{"formula": "originally bare (0001) face of alpha-Al₂O₃ after uptake of 10.2 HF molecules per square nanometer", "case": "lateral cell area of 1.37 nm²", "xc": "r2SCAN+rVV10", "remark": "a rebuilt layer, which a real surface needn't reach; from a provisional projection", "mean H-O ICOHP (added H bonded to 1 O) [eV]": -9.19, "mean H-O bond order ICOBI (added H bonded to 1 O)": 0.75}
{"formula": "otherwise clean, siloxane-terminated (0001) surface of α-quartz SiO₂ at an adsorbed HF coverage of 2.8 nm⁻²", "case": "lateral cell area of 1.44 nm²", "xc": "r2SCAN+rVV10", "remark": "a rebuilt layer, which a real surface needn't reach; from a provisional projection", "mean H-O ICOHP (added H bonded to 1 O) [eV]": -9.61, "mean H-O bond order ICOBI (added H bonded to 1 O)": 0.74}